At the DFT (LDA) level, MgSc4CdAl2 (space group R-3m) (-3% biaxial strain in the (10-10) plane) shows an out-of-plane strain ε⊥ for the (101̄0) orientation of 2.175 %.